DFT results

Task: estimate the r2SCAN+D4 result for an ordered GeSe<sub>0.5</sub>S<sub>0.5</sub>(0 1 3) slab [No. 26].
Answer: surface energy 0.34 J/m2

Task: estimate the r2SCAN meta-GGA result for a Ti<sub>8</sub>NiCu<sub>3</sub>(1 1 1) slab [No. 123].
Answer: surface energy 2.05 J/m2

Task: estimate the r2SCAN meta-GGA result for a PdSe(1 1 0) slab [No. 84].
Answer: surface energy 0.73 J/m2

Q: What does r2SCAN meta-GGA give for an ordered Cs<sub>0.5</sub>K<sub>0.5</sub>ClO<sub>4</sub>(10-14) slab [No. 166]?
A: The surface energy is 0.12 J/m2.

Task: estimate the r2SCAN meta-GGA result for a NbMn(1 1 1) slab [No. 221] (non-spin-polarized).
Answer: surface energy 3.27 J/m2

Task: estimate the r2SCAN meta-GGA result for a HoMgCd(0001) slab [No. 189].
Answer: surface energy 1.12 J/m2

Q: What does r2SCAN+U+rVV10 give for the (11-1) surface of NiGeO3 [C2/c]?
A: The surface energy is 1.47 J/m2.

Task: estimate the r2SCAN meta-GGA result for a Ta<sub>3</sub>AlC(0 2 3) slab [No. 63].
Answer: surface energy 2.87 J/m2

Task: estimate the r2SCAN+rVV10 result for a Li<sub>2</sub>Sn<sub>2</sub>Se<sub>3</sub>(1 0 0) slab [No. 14].
Answer: surface energy 0.22 J/m2

Task: estimate the r2SCAN+rVV10 result for the (102) surface of MgCd2ZnSe4 [I-4].
Answer: surface energy 0.53 J/m2

Q: What does r2SCAN+rVV10 give for an ordered MgSnSb<sub>1.5</sub>P<sub>0.5</sub>(1 1 1) slab [No. 5]?
A: The surface energy is 0.61 J/m2.

Task: estimate the r2SCAN meta-GGA result for a CuGeAsS(0 1 1) slab [No. 24] (remark: may be polar).
Answer: surface energy 0.51 J/m2

Q: What does r2SCAN meta-GGA give for a ZnScAlO<sub>4</sub>(1 1 0) slab [No. 63]?
A: The surface energy is 1.11 J/m2.

Q: What does r2SCAN meta-GGA give for a TiNi<sub>6</sub>Ge(2 1 1) slab [No. 225] (non-spin-polarized)?
A: The surface energy is 2.44 J/m2.

Task: estimate the r2SCAN+rVV10 result for the (10-14) surface of KSmSe2 [R-3m].
Answer: surface energy 0.49 J/m2

Q: What does r2SCAN meta-GGA give for the (101) surface of TiRhSi [Pnma]?
A: The surface energy is 2.22 J/m2.